orthorhombic PbCu<sub>3</sub>O<sub>2</sub>Se<sub>2</sub> in Fmm2, #42
functional: HSE06
formation enthalpy: -0.38 eV/atom

orthorhombic W<sub>2</sub>MoCo<sub>3</sub> in Pmm2, #25, (010)-plane biaxial strain: -1.2%
functional: PET-OMat-S (machine-learned potential)
cell volume per atom: 13.2 A^3/atom